Simulation summary

| Compound | Space group | Case | Method | Result |
|---|---|---|---|---|
| tetragonal Al₂BiLaO₆ | I4̄2m | - | SevenNet-0 (machine-learned potential) | heat of formation -2.71 eV per atom |
| orthorhombic InB₃N₄ | Imm2 | under an applied pressure of 3 GPa | rev-vdW-DF2 | volume per atom 10.0 Å^3/atom |